| Crystal | System | Method | Remark | Shortest O-W bond length between adsorbate and surface [Å] |
|---|---|---|---|---|
| O3 adsorbed on clean tetragonal W2N(001) (β-Mo2N type) | adsorbed without dissociation, 0.68/nm² | rev-vdW-DF2 | the surface is metastable, as it has a lower form; at best metastable, as a reacted form is lower in r2SCAN+rVV10 | 2.12 |